DFT results

O* on Ru(0001) in the presence of 1.9 adsorbed MeCp per nm², surface cell area 1.59 nm² by rev-vdW-DF2 (remark: this method missed its lab check on clean surfaces; the clean surface's cell may differ in width) → adsorption energy penalty vs. the clean surface (positive = weaker binding) 0.03 eV
HCHO adsorbed on Mo(110) precovered with 1.7 C6H6 per nm², 1.75 nm² cell by optB88-vdW//rev-vdW-DF2 (remark: the same calculation in rev-vdW-DF2 missed its lab check on clean surfaces; the clean surface's cell may differ in width) → adsorption energy penalty vs. the clean surface (positive = weaker binding) -0.01 eV
N2H4* on Ir(211) at an EtCp precoverage of 1.6 nm⁻², surface cell area 1.82 nm² by rev-vdW-DF2 (remark: this method missed its lab check on clean surfaces; the clean surface's cell may differ in width) → adsorption energy penalty vs. the clean surface (positive = weaker binding) 0.44 eV
RhH(CO)4 adsorbed on CO-precovered Rh(111) with 6.0 CO per nm², surface cell area 1.01 nm² by r2SCAN+rVV10//rev-vdW-DF2 (remark: the same calculation in rev-vdW-DF2 missed its lab check on clean surfaces; a ligand is bound by another atom than usual; an adsorbed state may be short-lived; it may split as it lands; a bond is so stretched that an adsorbate may be little more than its pieces; the slab's lower magnetic state isn't used; it binds differently on the clean surface) → adsorption energy penalty vs. the clean surface (positive = weaker binding) 0.46 eV